Computed values

Zr3RhFe2Al3 (P-62m) by hybrid DFT (HSE06) (remark: without LO-TO splitting) -> highest optical phonon frequency at Γ 350 cm⁻¹
CsPbI3 (Cmcm), on the lattice of TlPbI3 by DFT (r2SCAN) -> electron effective mass 0.47 mₑ